1. tetragonal Ba2ZnGa4Ge3 (barium zinc gallium germanide) (P-4m2, tetragonal), neutral antisite Zn on the Ge sublattice (4-fold site), 30-atom supercell: MS-PBEl density of electronic states g(E) within roughly 0.4 eV on either side of the Fermi level 0.308 states/eV per atom
2. La2Rh3Au (R-3m): OFR2 density of electronic states g(E) within roughly 0.4 eV on either side of the Fermi level 0.669 states/eV per atom
3. MgPt2Zn2Ga2 (R-3m), Al substituting for Pt, 1 in 8: HISS density of electronic states g(E) within roughly 0.4 eV on either side of the Fermi level 0.230 states/eV per atom
4. orthorhombic Ru3NiAl4 intermetallic (Pmmm, orthorhombic), Co-for-Ni substitution, 25% Co doping: DFT (r2SCAN) density of electronic states g(E) within roughly 0.4 eV on either side of the Fermi level 0.593 states/eV per atom
5. ZnIn7 (Fm-3m): hybrid DFT (HSE06) (remark: doubtful) density of electronic states g(E) within roughly 0.4 eV on either side of the Fermi level 0.493 states/eV per atom
6. tetragonal U2Rh2In intermetallic (P4/mbm, tetragonal), Pt-for-Rh substitution, 12.5% Pt doping: DFT (PBEsol) density of electronic states g(E) within roughly 0.4 eV on either side of the Fermi level 2.268 states/eV per atom, spin polarization near the Fermi level 51.27 %, total spin moment per cell 10.98 Bohr magnetons, maximum site-projected spin moment 1.262 Bohr magnetons
7. Ru2InSn (P4/mmm), neutral Sn vacancy, 32-atom cell: hybrid DFT (HSE06) density of electronic states g(E) within roughly 0.4 eV on either side of the Fermi level 0.464 states/eV per atom
8. ScVFe4 (F-43m), W substituting for Sc, 1 in 4: DFT (PBEsol) (remark: doubtful) density of electronic states g(E) within roughly 0.4 eV on either side of the Fermi level 1.279 states/eV per atom, spin polarization near the Fermi level -10.88 %, total spin moment per cell 14.47 Bohr magnetons, maximum site-projected spin moment 1.498 Bohr magnetons